* LiFeIr3Al (Amm2): DFT (r2SCAN) volume 13 Å3/atom